Calculated properties

[DFT (r2SCAN)] IrRh4Mg5 (space group P4/mmm), iridium-193 Mössbauer spectra: iridium isomer shift referenced to metallic iridium = -0.21 mm/s
[DFT (r2SCAN)] IrTaHf (space group Pmmn), iridium-193 Mössbauer spectra: iridium isomer shift referenced to metallic iridium = 1.79 mm/s
[r2SCAN+rVV10] IrSnSe4 (space group C2/m), iridium-193 Mössbauer spectra: iridium isomer shift referenced to metallic iridium = -0.63 mm/s
[DFT (r2SCAN)] RuIrGaAl (space group F-43m), 193Ir Mössbauer spectrum: iridium isomer shift referenced to metallic iridium = -0.61 mm/s, quadrupolar splitting for Ir = 0.00 mm/s
[DFT (r2SCAN)] Zn8IrRh2 (space group Immm), iridium-193 Mössbauer spectra: iridium isomer shift referenced to metallic iridium = -0.69 mm/s
[DFT (r2SCAN)] CuPt2Ir (space group R-3m), iridium-193 Mössbauer spectra: iridium isomer shift referenced to metallic iridium = -0.36 mm/s
[DFT (r2SCAN)] CaIr4Si2 (space group P42/mnm), 193Ir Mössbauer spectrum: iridium isomer shift referenced to metallic iridium = -0.07 mm/s
[DFT (r2SCAN)] InZnIr2 (space group Fm-3m), iridium-193 Mössbauer spectra: iridium isomer shift referenced to metallic iridium = -1.54 mm/s, quadrupolar splitting for Ir = 0.00 mm/s
[DFT (r2SCAN)] Ni2Rh4IrPt2 (space group C2/m), 193Ir Mössbauer spectrum: iridium isomer shift referenced to metallic iridium = 0.24 mm/s
[DFT (r2SCAN)] IrInSrO6 (space group P-31c), iridium-193 Mössbauer spectra: iridium isomer shift referenced to metallic iridium = 1.63 mm/s
[DFT (r2SCAN)] Ir2V4CN (space group P-3m1), iridium-193 Mössbauer spectra: iridium isomer shift referenced to metallic iridium = 0.57 mm/s
[DFT (r2SCAN)] IrSc4Ge8 (space group Pmm2), iridium-193 Mössbauer spectra: iridium isomer shift referenced to metallic iridium = 0.32 mm/s